| Compound | Space group | Case | Functional | Result |
|---|---|---|---|---|
| TaCd7Sn8Sb8As8 | P1, #1 | - | r2SCAN+rVV10 | rigidity modulus 19 GPa; modulus of elasticity 51 GPa |
| Sm2AlGe3 | Pnma, #62 | - | DFT (r2SCAN) | ρ_calc 6.85 g/cm³; energy relative to the most stable decomposition products 5 meV/atom; electronic density of states at the Fermi level N(EF) 0.40 per eV per atom |
| ordered AgIn0.5Ga0.5O2 | P2/m, #10 | - | hybrid DFT (HSE06) | atomic volume 13.4 Å3/atom |
| MAX-phase V2GaC(10-11) surface | - | - | DFT (r2SCAN) | surface formation energy 2.34 J m-2 |
| SrHfGeO5 | C2/c | (100) surface | DFT (r2SCAN) | ionisation energy 6.40 eV |
| Cs2CaTe2 | Ibam, #72 | - | DFT (r2SCAN) | ρ_calc 3.68 g/cm³; energy relative to the most stable decomposition products 33 meV/atom; cohesive energy 3.09 eV/atom |
| RbWOBr4 | C2/m, #12 | - | r2SCAN+rVV10 | max. atomic moment 0.40 μ_B; magnetization 0.00 T; energy by which FM order is favored over the best competing order -2 meV per magnetic atom |
| Fe3Ni4Al | I4/mmm, #139 | - | DFT (r2SCAN) | ΔEf -0.21 eV/atom |